First-principles data

Task: estimate the DFT (PBEsol) result for Sc2GeTe (R-3m).
Answer: formation energy from the elements -1.1 eV/atom

Q: What does r2SCAN meta-GGA give for Sc3Zr (P21/m)?
A: The formation energy from the elements is 0.0 eV/atom.

Task: estimate the DFT-LDA result for tetragonal Cr2B (remark: doubtful: it includes the strain energy of another functional's geometry).
Answer: formation energy from the elements -0.4 eV/atom

Task: estimate the r2SCAN+rVV10 result for V2CoIrNi2Si6 (Pm) (periodic 1/1 multilayer).
Answer: formation energy from the elements -0.4 eV/atom